Computed values

When a surface Cu atom (bonded to 9 Cu, and to Ge of the adsorbate; 0.1 Å below the adsorbate-free surface's top heavy atom) beside intact adsorbed GeF4 on bare Cu(111) surface (adsorbate coverage of 1.14 per nm²) is calculated with r2SCAN+rVV10 (remark: at best metastable, as a reacted form is lower), the shortest bond length Cu-Cu is 2.44 Å, the longest bond length Cu-Cu is 2.65 Å and the bond length Cu-Ge (to the adsorbate) is 2.31 Å.